Calculated properties

PBEsol gives Ba2Sr2ZnHgBi4 (space group Cm) an energy of mixing ΔE_mix (reference states: BaSrZnBi2 and BaSrHgBi2, both in space group Cmc21) of 1.593 meV per atom.